At the PET-OMat-S (machine-learned potential) level, neutral Cu in an interstitial position (Cuᵢ) in Bi₂PbTe₄ [No. 160] (relative to the pure elements, supercell of 28 atoms) (remark: doubtful: it includes the strain energy of another functional's geometry) shows a defect formation enthalpy ΔH_f of 0.45 eV.

According to r2SCAN+rVV10, a nanosheet of Sb₄Se₃Te₃ [No. 10] (number of layers: 1) has an ionisation energy of 5.15 eV.

At the DFT (PBEsol) level, a (001)-oriented surface of MoW₂Si₆ [No. 21] (6.6 Å thick) shows an E_surf of 2.34 J/m2.

According to HSE06@PBE, a sheet of Sn2GeSe6 [C2/m] (1 layer) has an ionisation energy of 6.28 eV.